Computed values

SiF2I adsorbed on Si-terminated C49-TiSi2(021) (axes a < c < b) was studied in rev-vdW-DF2 (remark: a pose with a barely broken bond is lower; some starts fell apart, so it may be short-lived), where its shortest Si-Si bond length at the adsorbate/surface interface equals 2.34 Å, its length of the F–Si bond in the adsorbed state equals 1.60 Å and its length of the Si–I bond in the adsorbed state equals 2.48 Å.

SiI3CH3 on the Mo/Si-terminated (110) surface of tetragonal MoSi2 was studied in rev-vdW-DF2, where its shortest Si-Si bond length at the adsorbate/surface interface equals 2.54 Å, its shortest I–Mo bond length between adsorbate and surface equals 2.84 Å, its length of the C–H bond in the adsorbed state equals 1.10 Å, its length of the C–Si bond in the adsorbed state equals 1.91 Å and its maximum Si–I bond distance in the adsorbate equals 2.73 Å.